m-HfO2(-111), initially bare, θ(HBr) = 3.1 nm⁻², surface unit cell of 1.31 nm² by r2SCAN+rVV10 (remark: a rebuilt layer, which a real surface needn't reach) → mean net atomic charge (Bader) before modification, surface O that gains 1 added H neighbors -1.25 e, mean Bader charge of surface O bonded to 1 added H, after modification -1.30 e, average initial length of the O–Hf back bonds left unbroken by the modification, for surface O atoms that bond to 1 added H 1.968 Å, average length of the unbroken O–Hf back bonds after surface modification, for surface O atoms with 1 added H attached 2.145 Å
a rearranged form of amorphous SiO2 with F, after adsorbing 5.5 HF per nm², 1.45 nm² cell by r2SCAN+rVV10 (remark: a rebuilt layer, which a real surface needn't reach; one patch of a glass that a learned potential made) → mean net atomic charge (Bader) before modification, surface Si that gains 1 added F neighbors 3.37 e, mean Bader charge of surface Si bonded to 1 added F, after modification 3.38 e, average initial length of the Si–O back bonds left unbroken by the modification, for surface Si atoms that bond to 1 added F 1.612 Å, average length of the unbroken Si–O back bonds after surface modification, for surface Si atoms with 1 added F attached 1.599 Å